Cu$_4$Si$_5$S$_8$ [I$\bar{4}$m2] by hybrid DFT (HSE06) -> net moment 0.0 μB/atom
CaHgTi$_2$O$_6$ [Pmn2$_1$] by DFT (r2SCAN) -> net moment 0.0 μB/atom
PbCO$_3$ [R32] by rev-vdW-DF2 -> net moment 0.0 μB/atom
AgAuGa$_2$Te$_4$ [I$\bar{4}$2m] by r2SCAN+rVV10 -> net moment 0.0 μB/atom
SrFeP2O7 [P21/c] by r2SCAN+U -> net moment 0.0 μB/atom
KNa$_2$PO$_4$ [P2$_1$/c] by DFT (r2SCAN) -> net moment 0.0 μB/atom
ordered Zr$_{0.75}$Ti$_{0.25}$O$_2$ [I$\bar{4}$2m] by r2SCAN+rVV10 -> net moment 0.0 μB/atom
ordered HgSe$_{1.5}$S$_{0.5}$ [P2$_1$] by r2SCAN+rVV10 -> net moment 0.0 μB/atom
wurtzite InSb [P63mc] by r2SCAN+rVV10 -> net moment 0.0 μB/atom
KMnTe$_3$ [P$\bar{1}$] by r2SCAN+rVV10 -> net moment 0.0 μB/atom
Mg4RhCu [P4/nbm] by revTPSS -> net moment 0.0 μB/atom
Sc3InS6 [R3] by DFT (r2SCAN) -> net moment 0.0 μB/atom
Cs$_2$ZrBi$_2$ [Ibam] by DFT (r2SCAN) -> net moment 0.0 μB/atom
SrTa$_2$O$_6$ [C2/m] by hybrid DFT (HSE06) -> net moment 0.0 μB/atom
Rb8AuIn11 [R-3c] by DFT (r2SCAN) (remark: the magnetic order is undecided) -> net moment 0.0 μB/atom
alpha-Cu$_3$V$_2$O$_8$ [P$\bar{1}$] by r2SCAN+U -> net moment 0.0 μB/atom